DFT results

| crystal | symmetry | method | calculated energy band gap [eV] |
|---|---|---|---|
| K2TiF6 | P-3m1 | HSEsol | 7.09 |